Simulation summary

According to PET-MAD-S 1.6 (machine-learned potential), PbZn3Se2STe (space group Cm) has an E_f of -0.7 eV/atom. At the MACE-MPA-0 (machine-learned potential) level, HfZr3C (space group Pm-3m) shows a polycrystalline longitudinal sound velocity of 4.872 km s⁻¹, a shear sound speed (polycrystalline) of 2.567 km s⁻¹ and a Debye temperature derived from elastic moduli of 316.8 K. According to rev-vdW-DF2, Ca1 Ge2 S3 Sr1 Te1 (space group #6) (remark: doubtful) has a CBM effective mass of 0.68 m_0. At the GGA-PBEsol level, Ge1 Hf1 (space group #225) shows a near-Fermi-level density of states (DOS, window half-width ≈ 0.2 eV) of 0.266 states/eV per atom, an average electron speed at the Fermi level of 4.968 10⁵ m/s, a shear modulus (VRH average) of 52.43 GPa, a Young's modulus E in the Hill approximation of 138.2 GPa, a second-order elastic constant C11 of 303.7 GPa and a second-order elastic constant C12 of 38.23 GPa. According to GGA-PBEsol, Cs1 F6 Li1 Ti1 (space group #149) has a bulk elastic modulus of 25 GPa. According to DD-r2SCANH, Mg2 O4 Sn1 (space group #164) has a calculated direct gap Eg,dir of 5.195 eV. At the GGA-PBEsol level, Ge1 Hf1 O3 (space group #11) shows a mean atomic volume of 13 Å³/atom. At the r²SCAN level, Al1 V5 (space group #65) (external pressure of 15 GPa) (remark: without LO-TO splitting) shows a highest optical phonon frequency at Γ of 437 1/cm. According to MACE-MPA-0 (machine-learned potential), Lu3 S1 Sb2 (space group #164) has a bulk elastic modulus of 71 GPa. According to r²SCAN, LiMgSb (space group P63mc) has a direction-averaged hole mass mh (harmonic mean) of 0.309 m_0. At the GGA-PBEsol level, La2Cd4Zn2GaSn (space group C222) (on the lattice of La2Au4Zn2GaSn) (remark: without LO-TO splitting) shows a highest optical phonon frequency at Γ of 230 1/cm. At the rVV10 level, Mo2 S1 Se1 Te4 W1 (space group #8) shows an E_f of -0.3 eV/atom.